DFT results

Q: What does r2SCAN+rVV10 give for the etch step (*Si)GeHF2 + HF(g) + H2O(g) → *SiH + GeHF3(g) + H2O(g) (HF breaking the last Ge-Si back bond, with H2O as the proton's relay) on Si(111), with one H on each top Si atom (1.15 nm² cell)?
A: The zero-point vibrational energy (ZPVE) correction to the barrier height from the adsorbed state is -0.11 eV, the ZPE correction to the transition-state energy relative to the separated reactants is 0.06 eV, the ZPE correction to the coadsorption energy of both molecules before reaction is 0.17 eV and the change in zero-point energy from isolated reactants to isolated products is 0.01 eV.

Q: What does r2SCAN+rVV10 give for the etch step (*O)2SiF(OH) + HF(g) → (*O)2SiF2 + H2O(g) (HF replacing OH) on amorphous SiO2 surface with an OH density of 4.1 nm⁻² (at a site where one Si atom starts bonded to F at 1.59, O at 1.59, O at 1.61, O at 1.63 Å, 1.45 nm² cell) (remark: one patch of a glass that a learned potential made; one site of one small amorphous model; the reference surface relaxed to a lower form; the surface is metastable, as it has a lower form)?
A: The ΔE_ZPE for the barrier measured from the adsorbed state is -0.07 eV, the zero-point energy correction to the transition-state energy, relative to the separated reactants is 0.01 eV, the zero-point energy correction to the pre-reaction adsorption energy is 0.07 eV and the change in zero-point energy from the separated reactants to the separated products is 0.01 eV.